Calculated properties

[optB86b-vdW] trigonal Ge₂Sb₂TeSe₂S₂ (space group P3̄m1): formation energy = -0.21 eV atom⁻¹
[r2SCAN+rVV10] tetragonal Cs₂Sn₂O₃ (space group I4/mmm): formation energy = -1.61 eV atom⁻¹
[GGA-PBE] rhombohedral CsSbTe₂ (space group R3̄m): formation energy = -0.53 eV atom⁻¹
[HSE] cuprite-type Ag₂O: formation energy = -0.06 eV atom⁻¹ [observed: formation enthalpy = -31.05 kJ/mol, or -0.1073 eV/atom (298.15 K)]
[r²SCAN] hexagonal K₂BeSnSb₂ (space group P6̄m2): formation energy = -0.39 eV atom⁻¹
[r²SCAN] Cu6Sb (space group P4/mmm): formation energy = 0.09 eV atom⁻¹
[r²SCAN] trigonal RbAu₃Te₂ (space group P3̄m1): formation energy = -0.41 eV atom⁻¹
[r²SCAN] tetragonal CaRu₂P₂ (space group I4/mmm): formation energy = -1.03 eV atom⁻¹
[r²SCAN] orthorhombic Zn₂TiO₄ (space group I2₁2₁2₁): formation energy = -2.34 eV atom⁻¹ [observed: Zn2TiO4 (spinel, Fd-3m): formation enthalpy = -1652.1 kJ/mol, or -2.4461 eV/atom (298.15 K)]
[r2SCAN+rVV10] monoclinic TlLaP₂Se₆ (space group P2₁/c): formation energy = -0.83 eV atom⁻¹
[r2SCAN+rVV10] monoclinic NaB₃O₅ (space group Cm): formation energy = -2.55 eV atom⁻¹ [observed: Na2B6O10 (phase not stated): formation enthalpy = -1094.7 kcal/mol (polycrystal, 298 K, solution calorimetry)]
[rev-vdW-DF2] orthorhombic ZrIBr (space group Pnma): formation energy = -1.14 eV atom⁻¹
[HSE] rhombohedral NaSnCl₃ (space group R3c): formation energy = -1.41 eV atom⁻¹
[r²SCAN] cubic CaY₃ (space group Pm3̄m): formation energy = 0.14 eV atom⁻¹
[r2SCAN+rVV10] rhombohedral BaSrNH (space group R3̄m): formation energy = -0.77 eV atom⁻¹
[r²SCAN] Ti4InC2S (space group P-6m2): formation energy = -1.10 eV atom⁻¹